First-principles data

r²SCAN gives Ag substituting for Ni at the (110) twin boundary in MnP-type NiSi (substituting for Ni 2.7 Å from the boundary plane, one solute atom per 0.68 nm²) (remark: not checked against measurements) a ΔE_seg from a substitutional site in bulk NiSi (negative = attractive) of -0.11 eV.